DFT results

Formula  Symmetry  Case  Theory  Remark  Result
bismuth gallium sulfide BiGa$_{2}$S$_{4}$  P4/nnc  valence-band holes  r2SCAN + SOC  -  S at carrier concentration 1e+18 cm⁻³ and T = 600 K 752 uV/K; S at carrier concentration 1e+19 cm⁻³ and T = 600 K 553 uV/K; S at carrier concentration 1e+20 cm⁻³ and T = 600 K 356 uV/K; S at carrier concentration 1e+21 cm⁻³ and T = 600 K 165 uV/K
AgTeF$_{5}$  Pnma  -  r2SCAN+rVV10  has imaginary modes  most negative vibrational frequency of the lattice -19 cm^-1; phonon cutoff frequency 607 cm^-1; highest zone-centre LO frequency 607 cm^-1
ThCu2Si2  I4/mmm  -  r2SCAN + SOC  The undoped crystal's own electrons and holes change the coefficient by 10 μV/K or more up to 10²¹ per cm³ at 300 K, up to 10²¹ at 600 K and up to 10²¹ at 900 K, and the second set's often at heavier doping and lower temperature too. Those values, of which some even have their sign reversed, hang on the overlap, and on giving electrons and holes the same relaxation time. r2SCAN can close a real gap  a-axis Seebeck coefficient α$_{a}$ (undoped, T = 300 K) 1 uV/K; a-axis Seebeck coefficient α$_{a}$ (undoped, T = 600 K) 1 uV/K; a-axis Seebeck coefficient α$_{a}$ (undoped, T = 900 K) -1 uV/K; undoped c-axis Seebeck coefficient at 300 K 10 uV/K; undoped c-axis Seebeck coefficient at 600 K 5 uV/K; undoped c-axis Seebeck coefficient at 900 K -8 uV/K
BaAg$_{2}$GeSe$_{4}$  I222  valence-band holes  HSE06 + SOC  -  peak thermoelectric power factor per relaxation time at 300 K 2.6 ×10¹⁰ W/(m K² s); peak thermoelectric power factor per relaxation time at 600 K 7.1 ×10¹⁰ W/(m K² s); peak thermoelectric power factor per relaxation time at 900 K 13 ×10¹⁰ W/(m K² s)